Computed values

## (11-20) Ga2PBi surface in R3m, d_slab = 8.4 Å
AM05 results
ionization energy: 4.28 eV

## WZ gallium monoarsenide
HSE06@PBE results
computed band gap: 1.10 eV
observed: GaAs (cubic (Td)): band gap = 1.5 eV (single crystal, direct)

## tantalum(IV) selenide in C2/m
AM05 results
density of states within about 0.2 eV of the Fermi level: 0.417 states/eV per atom

## Ga4Sc3AlP8 in Fmm2
SCAN results
remark: doubtful: it includes the strain energy of another functional's geometry
formation energy: -0.70 eV/atom

## magnesium diiodide, neutral V_Mg in a sheet, supercell of 36 atoms
GGA-PBEsol results
net spin moment of the cell: 1.996 μB
largest spin moment on one atom: 0.139 μB

## Sc2BiAlO6 in R-3
GGA-PBE results
bulk modulus: 140 GPa

## Al3GaAs4 in P-43m
GGA-PBE results
hole mass (harmonic mean over directions): 0.182 m_e

## CoNiSi4 in R-3m, (11-20) surface, 7.5 Å film
GGA-PBEsol results
surface energy: 1.76 J/m2